Calculated properties

## NaAg<sub>2</sub>BiCl<sub>6</sub> (space group R3)
DFT-PBEsol results
single-crystal elastic constant C44: 6.64 GPa
Γ-point frequency of the computational cell's topmost phonon branch: 248.2 1/cm
Voigt-Reuss-Hill Poisson ratio ν<sub>VRH</sub>: 0.409
longitudinal wave velocity of the polycrystalline aggregate: 3.020 km s⁻¹
polycrystalline shear wave velocity: 1.183 km s⁻¹
elastic Debye temperature θ<sub>D</sub>: 136.0 K